Computed values

the bond-breaking step CH3CH2OH* → CH2CH2OH* + hydrogen adatom on iridium (111) with a preadsorbed CH2CHCH2 density of 2.9 nm⁻² (simulation cell of 1.03 nm² in the surface plane) was studied in harmonic transition-state theory on optB88-vdW//rev-vdW-DF2 (remark: the same calculation in rev-vdW-DF2 missed its lab check on clean surfaces' barriers; any barrier to entering the layer is left out), where its log10 of the reactive sticking probability at 300 °C, assuming no blocking by the layer equals -7.9. Within harmonic transition-state theory on rev-vdW-DF2, the reaction Ru(chd)(CO)3* → Ru(cyclo[CH2CHCHCHCHCH])(CO)3* + H* on Ru(10-15) precovered with 11.8 H per nm² (1.69 nm² cell, chd: 1,3-cyclohexadiene) (remark: this method missed its lab check on clean surfaces' barriers; may be too fast, as any rise to the separated fragments isn't counted) is found to have a log10 of the reactive sticking probability at 300 °C, assuming no blocking by the layer of 0.0. Within harmonic transition-state theory on rev-vdW-DF2, RhCl3* decomposition to RhCl2* + Cl* over Al/Rh-terminated RhAl(110) with 15.8 atoms/nm² of predeposited rhodium (simulation cell of 1.01 nm² in the surface plane) (remark: this method missed its lab check on clean surfaces' barriers; the surface itself rearranges; may be too fast, as any rise to the separated fragments isn't counted) is found to have a base-10 logarithm of the reactive sticking coefficient at 300 °C of 0.0. the reaction Al(N(CH3)2)3* → Al(N(CH3)2)2* + N(CH3)2* on Al-terminated θ-CuAl2(001) precovered with 21.9 Cu per nm² (simulation cell of 1.83 nm² in the surface plane) was studied in harmonic transition-state theory on RPBE//rev-vdW-DF2 (remark: the layer has a lower arrangement that the search missed; the surface itself rearranges; the layer rearranges into a lower form than its reference; the layer is metastable; may be too fast, as any rise to the separated fragments isn't counted), where its base-10 logarithm of the reactive sticking coefficient at 300 °C equals -5.9. Within harmonic transition-state theory on optB88-vdW//rev-vdW-DF2, the reaction SiH2I2* → SiH2I* + I* on Si-terminated C54-TiSi2(111) precovered with 3.9 (Cp) per nm² (simulation cell of 1.82 nm² in the surface plane) (remark: the same calculation in rev-vdW-DF2 missed its lab check on clean surfaces' barriers; the layer has a lower arrangement that the search missed; the barrier may be far too high, as the top wasn't joined to the reactant; any barrier to entering the layer is left out; no saddle, as the path falls straight to the products) is found to have a log10 of the reactive sticking probability at 300 °C, assuming no blocking by the layer of -9.4. the reaction CO2* → CO* + O* on Ru/Si-terminated CsCl-type RuSi(110) precovered with 6.2 CO per nm² (simulation cell of 0.97 nm² in the surface plane) was studied in harmonic transition-state theory on rev-vdW-DF2 (remark: this method missed its lab check on clean surfaces' barriers; any barrier to entering the layer is left out), where its log10 of the reactive sticking probability at 300 °C, assuming no blocking by the layer equals -3.6. the reaction Ni(acac)2* → Ni(acac)* + acac* on Ni/Si-terminated NiSi(111) precovered with 2.6 N(CH3)2 per nm² (1.54 nm² cell, acac: acetylacetonate) was studied in harmonic transition-state theory on rev-vdW-DF2 (remark: this method missed its lab check on clean surfaces' barriers; the layer rearranges into a higher form than its reference, and a lower one may exist; a lower path may have been missed; any barrier to entering the layer is left out; may be too fast, as any rise to the separated fragments isn't counted; DFT didn't follow the whole path), where its log10 of the reactive sticking probability at 300 °C, assuming no blocking by the layer equals -0.2. the reaction MoCp(CO)2(NO)* → MoCp(CO)2* + NO* on Mo(321) precovered with 1.8 (Cp) per nm² (simulation cell of 1.67 nm² in the surface plane) was studied in harmonic transition-state theory on optB88-vdW//rev-vdW-DF2 (remark: the same calculation in rev-vdW-DF2 missed its lab check on clean surfaces' barriers; the saddle has no imaginary mode on a rigid slab; may be too fast, as any rise to the separated fragments isn't counted), where its log10 of the reactive sticking probability at 300 °C, assuming no blocking by the layer equals 0.0.